DFT results

zinc chromite (ZnCr2O4) (I4_1/amd), H substituting for O (HO), 1 out of 16; PBE0 (remark: doubtful); calculated width of the largest electronic gap close to E_F 2.098 eV